LiHoRh2 (space group Fm-3m) by DFT-r2SCAN (remark: 4f moments left out) → magnetization M 0.00 μ_B/atom
Ga2Au3Rb (space group Pnma) by DFT-r2SCAN → magnetization M 0.00 μ_B/atom
Bi2YO4Br (space group P4/mmm) by r²SCAN+rVV10 → magnetization M 0.00 μ_B/atom
Ag2Si (space group Fm-3m) by DFT-r2SCAN → magnetization M 0.00 μ_B/atom
PdNi7Ge8 (space group P-1) by DFT-r2SCAN → magnetization M 0.00 μ_B/atom
TbTlCl4 (space group C2/c) by r²SCAN+rVV10 (remark: 4f moments left out) → magnetization M 0.00 μ_B/atom
Pt3Pr2Si5 (space group Ibam) by DFT-r2SCAN (remark: 4f moments left out) → magnetization M 0.00 μ_B/atom
Cu2PbO2 (space group C2/c) by r²SCANh → magnetization M 0.00 μ_B/atom
PtTaSi (space group Pnma) by DFT-r2SCAN → magnetization M 0.00 μ_B/atom
ScFeLi2Si4O12 (space group C2) by r²SCAN+U → magnetization M 0.00 μ_B/atom
Sc3Au (space group Cmcm) by DFT-PBEsol → magnetization M 0.00 μ_B/atom
Ga3CrMg2 (space group Cmcm) by DFT-r2SCAN → magnetization M 0.00 μ_B/atom
L12 Ru3Nb (space group Pm-3m) by DFT-r2SCAN → magnetization M 0.00 μ_B/atom
Ga3AgAs2Te2 (space group P-4m2) by r²SCAN+rVV10 → magnetization M 0.00 μ_B/atom
Pd2La2O7 (space group Fd-3m) by DFT-r2SCAN → magnetization M 0.00 μ_B/atom
Ca4CoO6 (space group R-3c) by r²SCAN+U → magnetization M 0.00 μ_B/atom